First-principles data

When Pb5Mg3Se2Te6 in No. 8 is calculated with r2SCAN+rVV10 (remark: doubtful: it includes the strain energy of another functional's geometry), the ΔH_f is -0.66 eV per atom. We ran MACE-MPA-0 (machine-learned potential) on PbZrS3 in P4mm and found that its ΔH_f is -1.00 eV per atom. When W2MoSi6 in C222 is calculated with MACE-MPA-0 (machine-learned potential), the ΔH_f is -0.35 eV per atom. When HFeS2 in Cmcm is calculated with r2SCAN (remark: doubtful: it includes the strain energy of another functional's geometry), the ΔH_f is -0.15 eV per atom. When Zn2MgS3 in No. 44 is calculated with LDA, the ΔH_f is -1.09 eV per atom. We ran PBE+U on CrCdB3O7 in No. 67 and found that its ΔH_f is -2.50 eV per atom. When In2GaP3 in Cc is calculated with PBE, the ΔH_f is -0.28 eV per atom. We ran PBE on Ga12CoPr4 in No. 229 and found that its ΔH_f is -0.54 eV per atom. We ran LAK on Ag2SnWO6 in R-3 and found that its ΔH_f is -1.62 eV per atom. When DyMn2CoSi2 in Cmmm is calculated with PBE, the ΔH_f is -0.53 eV per atom. When SnCd4S3Te2 in No. 107 is calculated with PBE, the ΔH_f is -0.36 eV per atom. When TiZrSi2 in No. 65 is calculated with vdW-DF-cx, the ΔH_f is -0.59 eV per atom. We ran rev-vdW-DF2 on Mo3TaSeTe7 in No. 156 and found that its ΔH_f is -0.30 eV per atom. We ran MACE-MPA-0 (machine-learned potential) on ZrCaB4C4 in No. 83 and found that its ΔH_f is -0.32 eV per atom. When Ga6BSi2 in No. 189 is calculated with PBEsol (remark: doubtful: it includes the strain energy of another functional's geometry), the ΔH_f is 0.30 eV per atom. When AlInYN3 in No. 164 (P-3m1 order with 0% unlike pairs) is calculated with r2SCAN, the ΔH_f is -0.92 eV per atom.